Crystal	Case	Theory	Remark	s-like net spin within the atom's PAW radius [electrons]	p contribution to the atom's net spin in its projector augmented-wave (PAW) sphere [electrons]	Local d spin magnetization in the PAW sphere [electrons]
amorphous InGaZnO4 of low density (4.75 g/cm³)	Ga atom (neighbours O at 1.81, 1.86, 1.87 and 1.89 Å; nearest metal Zn at 2.94 Å; 4.55 Å from the defect) at an O vacancy holding one H (charge 0; as H on metal; the missing O was bonded to 2 In and 1 Zn; nearest metals In at 2.1 Å, Zn at 2.5 Å, In at 2.5 Å, Zn at 2.6 Å and Zn at 3.7 Å)	r2SCAN meta-GGA	a learned potential made the glass; this form is never the stable one in HSE06	0.004	0.005	0.001